DFT results

compound; system; functional; remark; result
CH₃OH* decomposition to CH₃O* + H* over Mo(110) in the presence of coadsorbed ethylcyclopentadienyl (EtCp) at 2.3 nm⁻²; surface cell area 1.75 nm²; rev-vdW-DF2; not checked against measurements; surface reaction energy ΔE, each adsorbate in its own cell -1.48 eV
Ru_i in amorphous SrTiO₃; total cell charge +3, mean over cells of the lowest-energy site; r²SCAN; "this method missed its lab check; a learned potential made the glass"; shortest Ru–X distance (X = any atom) 1.94 Å
w-aluminium nitride; S incorporated on the N sublattice next to Si incorporated on the Al sublattice, charge +1, spin 1/2, about Cs symmetry, nucleus: N with 1 Si at 1.77 Å and 3 Al at 1.91 to 1.94 Å, 1.77 Å from the atom with the most spin, mean of 2 alike; HSE06; -; "¹⁴N principal hyperfine coupling constant (smallest in magnitude) 32.7 MHz; nitrogen-14 hyperfine interaction tensor eigenvalue with the middle absolute value 33.0 MHz; ¹⁴N HFC tensor principal value of greatest magnitude 42.6 MHz; part of the ¹⁴N hyperfine constant a_iso due to core-electron spin polarization -2.42 MHz"
(Y, Sb) co-doped rutile TiO₂ with 1 Y and 1 Sb on Ti sites in 16 formula units; space group Cm, lowest-energy configuration sampled, fully relaxed at zero pressure; PBEsol; "not checked against measurements; the rutile cell can't hold a distortion that may lower it"; "lowest optical phonon frequency at q = 0 (48-atom cell, no non-analytic correction) 37 cm^-1; highest Γ-point optical phonon frequency (48-atom cell, without LO-TO splitting) 800 cm^-1"
oxygen vacancy near the a-SiO₂/β-Ga₂O₃(-201) interface; d = 5.8 Å from interface 2 into a-SiO₂, local coordination 2 × Si; r²SCAN; "one site in one model; not converged with the cell's size; the same calculation in HSE06 missed its lab check"; (+2/0) trap energy level above the β-Ga₂O₃ valence band (E_T − E_V) 1.80 eV
bare anatase TiO₂(101); ligand transfer O* + CF4 → O-CF3* + F*, which hands F to a top Ti atom (originally bonded to 5 O), 1.55 nm² surface cell; transition-state theory on ωB97M-V//r²SCAN+rVV10; not checked against measurements; "log10 of the pseudo-first-order rate constant in s⁻¹ per free site, from the gas at 1 Torr and 150 °C -25.9; log10 of the pseudo-first-order rate constant in s⁻¹ per free site, from the gas at 1 Torr and 250 °C -20.5; log10 of the pseudo-first-order rate constant in s⁻¹ per free site, from the gas at 1 Torr and 350 °C -16.8; lg(k/s⁻¹) at 150 °C, reactant already adsorbed -18.8; lg(k/s⁻¹) at 250 °C, reactant already adsorbed -12.8; lg(k/s⁻¹) at 350 °C, reactant already adsorbed -8.8"
hydroxylated monoclinic HfO2(-111), with 2.3 terminal OH and 2.3 bridging OH per nm²; "band of the bend of CH bonded to two C and Hf (mixed with the bend of OH bonded to two Hf; the 6th highest in wavenumber of 6 such; 7 modes per cell) at the reacting site after the step O-H* + HfCp2Cl2 → O-Hf(C5H5)2Cl* + HCl, 1.3 nm² cell"; r²SCAN+rVV10; "not checked against measurements; the product may have lower forms"; IR intensity per cell with the field normal to the surface 160 km/mol
reactant complex of the gas-phase abstraction Ti(CH3)2Cp2 + Cl → Ti(CH2)(CH3)Cp2 + HCl; spin doublet; ωB97X-D3(BJ); -; "length of the C–H bond that is cleaved in the reaction 1.20 Å; MBO of the C–H bond that breaks in the reaction 0.60; Cl-H bond distance (bond that forms during the reaction) 1.72 Å; Mayer bond order of the new Cl–H bond made by the reaction 0.36"